First-principles data

Within r2SCAN, a Zn atom (neighbours O at 1.92, 2.03 and 2.18 Å; H at 1.67 Å; nearest metal Zn at 3.07 Å; 1.67 Å from the defect) at interstitial H (charge -1; as H on metal; nearest metals Zn at 1.7 Å, Zn at 1.7 Å, In at 2.6 Å, Ga at 3.3 Å and Zn at 3.3 Å) in amorphous InGaZnO₄ (remark: not checked against measurements; a learned potential made the glass; usually not the lowest form at this charge; without the cell's charged background, about 0.2 eV higher per unit of positive charge; with the core hole its sign may differ) is found to have a Zn 1s binding energy shift in the initial-state approximation, relative to the Zn mean in the pristine film of 0.33 eV and a Zn 1s binding energy shift in the initial-state approximation, relative to the same atom without the defect of 0.14 eV.